Computed values

Q: What does PBEsol on HSE06 bands with spin–orbit coupling give for MgScNO [P4/mmm] (+2.4% [001] uniaxial strain) (remark: doubtful)?
A: The electron mobility averaged over all directions at 300 K is 479.1 cm² V⁻¹ s⁻¹, the electron mobility along the stress direction at 300 K is 36.89 cm² V⁻¹ s⁻¹ and the 300 K mobility of holes in the loading direction is 30.96 cm² V⁻¹ s⁻¹.